Simulation summary

We ran HSE06 on a nickel-for-aluminum substitution (NiAl) in GaAl$_3$P$_4$ (space group P$\bar{4}$3m) (an ordered alloy) and found that its distance from the Ni atom to its nearest neighbour, P (charge 0) is 2.29 Å, its displacement of the Ni atom from the lattice site (charge 0) is 0.01 Å, its distance from the Ni atom to its nearest neighbour, P (charge -1) is 2.32 Å, its displacement of the Ni atom from the lattice site (charge -1) is 0.13 Å, its distance from the Ni atom to its nearest neighbour, P (charge -2) is 2.30 Å and its displacement of the Ni atom from the lattice site (charge -2) is 0.02 Å.
We ran r²SCAN+rVV10 on single layer Pb$_2$STe of SnS type (upper: Pb and S, lower: Pb and Te) (uniform polarization reversal at fixed lattice, s is the path length over all atoms) (remark: not checked against measurements) and found that its energy relative to the start at s = 0.12 Å is 9.3 meV per 4-atom cell, its energy relative to the start at s = 0.23 Å is 24.1 meV per 4-atom cell, its energy relative to the start at s = 0.37 Å is 37.2 meV per 4-atom cell, its energy relative to the start at s = 0.5 Å is 39.3 meV per 4-atom cell, its energy relative to the start at s = 0.59 Å is 39.0 meV per 4-atom cell and its energy relative to the start at s = 0.71 Å is 35.1 meV per 4-atom cell.
When an In atom (with a share of the trapped electrons; neighbours O at 2.16, 2.21, 2.23 and 2.26 Å; nearest metal Zn at 2.63 Å; 2.59 Å from the defect) at interstitial H (charge -1; as a hydroxyl; nearest metals Zn at 2.4 Å, Zn at 2.4 Å, Zn at 2.4 Å, Zn at 2.4 Å and In at 2.5 Å) in a-InZnO (In:Zn = 1:2) is calculated with r2SCAN (remark: a learned potential made the glass; it may ionize in a larger cell; metals trap two of the electrons, and in HSE06 such forms are almost never as stable as charge +1), the gain of s electrons in the atom's sphere (relative to the same atom without the defect) is 0.17.
When a bilayer of H-MoSTe (S-Mo-Te from the bottom) on H-MoSTe (Te-Mo-S from the bottom) in AbA BaB stacking (sites lettered from the bottom, anions in capitals) is calculated with optB86b-vdW (remark: not checked against measurements), the valence band maximum relative to the vacuum above is -3.906 eV and the conduction band minimum relative to the vacuum above is -3.551 eV.
When B on Ta's site in amorphous Ta50N32O18 (mean over sites) is calculated with RPBE on r²SCAN geometries (remark: not checked against measurements; a learned potential made the glass; only 2 sites gave a value; sites were chosen for an easy hop of the host's atom), the barrier to hop into a neighbouring Ta vacancy is 1.28 eV.
When cyclo[CCH$_2$CHCHCCH$_2$CHCH]* + * → cyclo[CCH$_2$CHCHCCHCHCH]* + H* over Rh(100) is calculated with rev-vdW-DF2 (remark: this method missed its lab check), the activation barrier from the adsorbed reactant is 0.54 eV.
When an In atom (bonded to 6 O at 2.08 to 2.38 Å) in a-In–Ga–Zn–O with cation ratio In:Ga:Zn = 5:1:6 (defect-free, quenched sample 5) is calculated with r2SCAN (remark: such values missed their lab check, which had only other elements; a learned potential made the glass), the quadrupole coupling C_Q of ¹¹⁵In is 173 MHz and the field-gradient asymmetry η is 0.86.
When substitutional Cr on the Au site at the maximum of the generalized stacking fault energy (GSFE) curve for 1/6[11$\bar{2}$] slip on the (111) plane in Au (space group Fm$\bar{3}$m) is calculated with r2SCAN, the Bader charge of Cr (on the site nearest the fault plane) is 1.02 e, the distance from Cr to its nearest atom (on the site nearest the fault plane) is 2.825 Å, the Bader charge of Cr (far from the fault) is 1.03 e, the distance from Cr to its nearest atom (far from the fault) is 2.886 Å and the relaxation volume (far from the fault) is -1.8 Å³.
We ran r²SCAN with a full core hole on an O atom (neighbours Ga at 1.81 Å (which has 4 O), Ga at 1.92 Å (3 O), In at 2.12 Å (5 O); 2.17 Å from the defect) at an O vacancy (charge 0; the missing O was bonded to 4 Ga; nearest metals Ga at 1.3 Å, Ga at 1.6 Å, Ga at 2.3 Å, Ga at 2.3 Å and Ga at 3.4 Å) in a-InGaO (In:Ga = 1:5) (remark: such values missed their lab check; a learned potential made the glass) and found that its shift of the onset of the O K-edge absorption (relative to the same atom without the defect) is -0.05 eV and its shift of the centroid of the O K-edge absorption (relative to the same atom without the defect) is -0.65 eV.
When the yttrium-hydrogen pair (Y$_{Zr}$–H$_{i}$) in HfZrO$_4$ (space group Pc) (polar orthorhombic phase, Hf and Zr in alternate (001) planes, charge -2) is calculated with r2SCAN (remark: such values missed their lab check), the initial-state O 1s binding-energy shift from the perfect crystal (one atom 5.0 Å from the defect's centre) is -0.40 eV.
We ran CCSD(T)//ωB97X-D3(BJ) on the gas-phase dissociative electron attachment e⁻ + PdCpH → PdCp + H⁻ (remark: not checked against measurements; a structure keeps a stray imaginary mode) and found that its thermochemical threshold energy at 0 K is 1.86 eV.
We ran PBEsol on HSE06 geometries on the gallium-nitrogen pair (GaAs–NAs) in zincblende GaAs (space group F$\bar{4}$3m) (charge -1, spin 1/2, about C1 symmetry, nucleus: Ga with 1 Ga at 2.45 Å and 3 As at 2.47 to 2.50 Å, 2.45 Å from the atom with the most spin) and found that its net spin on the atom (in its Voronoi cell) is 0.057 electrons.
We ran rev-vdW-DF2 on the loss of one H atom from adsorbed CH$_3$CHCH$_2$ to the Ir(211) surface, leaving CH$_2$CHCH$_2$* and H*, at a CO precoverage of 7.3 per nm² (1.09 nm² cell) (remark: not checked against measurements; the layer rearranges into a higher form than its reference, and a lower one may exist; the layer rearranges into a lower form than its reference; the layer has a lower arrangement that the search missed) and found that its reaction energy (each species adsorbed separately) is -0.26 eV.
We ran ωB97X-D3(BJ) on the protonolysis reaction VOCl$_3$(g) + HI(g) → VOCl$_2$I(g) + HCl(g) and found that its activation entropy at 298 K and 1 bar (from separated reactants, singlet path) is -136.3 J/(mol K) and its zero-point contribution to the activation enthalpy (from separated reactants, singlet path) is -2.1 kJ/mol.
When a boron-for-tellurium substitution (BTe) in Bi$_3$SbTe$_6$ (space group R$\bar{3}$m) (an ordered alloy, on the 3a site with 6 Bi neighbours at a mean 3.26 Å) is calculated with r²SCAN+rVV10, the distance from the B atom to its nearest neighbour, Te (charge +5) is 2.28 Å, the displacement of the B atom from the lattice site (charge +5) is 5.03 Å, the distance from the B atom to its nearest neighbour, Bi (charge -3) is 2.71 Å and the displacement of the B atom from the lattice site (charge -3) is 0.00 Å.
When Sn-doped 2H-MoSe$_2$ (P63/mmc) with 4.17% of Mo sites substituted (6.7×10²⁰ cm⁻³) (bulk layered crystal, periodic array of neutral dopants, at the undoped r2SCAN+rVV10 lattice, no spin-orbit coupling) is calculated with LAK on r²SCAN+rVV10 geometries (remark: not checked against measurements), the shift of the conduction band edge on doping (aligned at the host's cores) is -0.002 eV, the spectral weight kept by the conduction band edge is 80 %, the share of the conduction band edge on Sn is 1.7 % and the spin splitting of the conduction band edge (minority minus majority) is 0.126 eV.